We ran r²SCAN on Mg on Zn's site next to Na on Zn's site in wurtzite ZnO [P63mc] (charge -1) (remark: such values missed their lab check) and found that its initial-state O 1s core-level binding energy shift relative to the pristine crystal for an atom 1.3 Å from the defect center is -1.56 eV, its initial-state O 1s core-level binding energy shift relative to the pristine crystal for an atom 2.1 Å from the defect center is -0.60 eV, its initial-state E<sub>B</sub>(defective) − E<sub>B</sub>(pristine) for O 1s, averaged over 2 atoms 2.7 Å from the defect center is -1.22 eV, its initial-state E<sub>B</sub>(defective) − E<sub>B</sub>(pristine) for O 1s, averaged over 2 atoms 3.1 Å from the defect center is -0.60 eV, its initial-state O 1s core-level binding energy shift relative to the pristine crystal for an atom 3.6 Å from the defect center is -1.15 eV and its initial-state O 1s core-level binding energy shift relative to the pristine crystal for an atom 4.6 Å from the defect center is -0.27 eV.